Crystal & Symmetry & Case & Method & Seebeck coefficient at 300 K (doping 1e+18 per cm³) [μV/K] & Seebeck coefficient at 300 K (doping 1e+19 per cm³) [μV/K] & Seebeck coefficient at 300 K (doping 1e+20 per cm³) [μV/K] & Seebeck coefficient at 300 K (doping 1e+21 per cm³) [μV/K] \\
\hline
CsLaNb2O7 & P4/mmm & holes & HSE06 + spin-orbit coupling & 685 & 487 & 290 & 108 \\
Pb$_{6}$S$_{5}$ & C2/m & p-type conduction & HSE06 + spin-orbit coupling & -13 & -11 & 10 & 27 \\